Q: What does r2SCAN shifted to the HSE06 gap give for Sr2InAlO5 (space group Cmc21, No. 36)?
A: The refractive index n along [100] at λ = 589 nm is 1.88, the b-axis refractive index at 589 nm is 1.86 and the refractive index n_c at 589 nm is 1.85.

Q: What does r2SCAN+rVV10 give for C15H17N3O2 (space group P21, No. 4)?
A: The m_e* is 2.80 m_0.

Task: estimate the r2SCAN+U shifted to the HSE06 gap result for Sr9Ni7O21 (space group P1, No. 1).
Answer: refractive index in the long-wavelength limit 2.26, optical dielectric constant 5.10, real part of the complex refractive index at 589 nm 2.43, long-wavelength refractive-index anisotropy 0.183, optical anisotropy Δn (589 nm) 0.246 and threshold energy for direct absorption of 1 per micrometer 2.66 eV

Task: estimate the r2SCAN result for La2ScSnO (space group P4/mmm).
Answer: λ at the reflectance dip 450 nm and reflectivity at the dip 44 %

Q: What does r2SCAN+rVV10 give for C9H9BrCuN5 (space group P-1, No. 2)?
A: The hole mass m_h at 2° off the b-axis is 6.9 m_0.

Task: estimate the r2SCAN result for Gd2Au (space group Pnma, No. 62).
Answer: closest Gd–Au contact distance 2.94 Å

Q: What does r2SCAN+rVV10 give for K8I4BrCl3 (space group R-3m, No. 166)?
A: The volume per atom is 36.9 Å³/atom.

Task: estimate the r2SCAN shifted to the HSE06 gap result for Rb2MnH5 (space group P4/mmm, No. 123).
Answer: refractive index at 589 nm (E ⊥ c) 1.78 and refractive index n_c at 589 nm 2.09